DFT results

bare Ru(0001) surface, surface Ru atom (bonded to H and 9 Ru, and to C of the adsorbate; level with the adsorbate-free surface's top heavy atom; one of 2 alike) beside intact adsorbed C2H4, at a coverage of 0.99/nm² by RPBE ΔSCF on r2SCAN+rVV10 geometries -> Ru 3d5/2 core-level binding energy (CLBE, Fermi-level reference, aligned to one measured peak) 279.76 eV, E<sub>B</sub>(Ru 3d5/2) − E<sub>B</sub>(substrate Ru 3d5/2) -0.24 eV
bare RuAl (110) substrate, surface Ru atom (bonded to 6 Al and 4 Ru, and to N of the adsorbate; 0.2 Å above the adsorbate-free surface's top heavy atom) beside intact adsorbed NMe3, at a coverage of 1.00/nm² by RPBE ΔSCF on r2SCAN+rVV10 geometries (remark: its lab check passed, but had no case like this; its calibration, in a metal, may not carry over) -> Ru 3d5/2 core-level binding energy (CLBE, Fermi-level reference, aligned to one measured peak) 278.87 eV
hydroxylated α-Al<sub>2</sub>O<sub>3</sub> (0001) facet with bridge-bonded OH at a surface concentration of 15.3/nm², Ru atom (in C5H5Ru; bonded to 5 C, and to 3 O of the surface) of the adsorbed product of the step O-H* + RuCp2 → O-Ru(C5H5)* + CpH, at a coverage of 0.73/nm² by PBEsol ΔSCF on r2SCAN+rVV10 geometries (remark: its lab check passed, but had no case like this; its calibration, in a metal, may not carry over; the product may have lower forms; less sure for a transition metal in a compound) -> Ru 3d5/2 core ionization energy (relative to the vacuum level of the surface with no adsorbate, calibrated using one experimental peak) 284.27 eV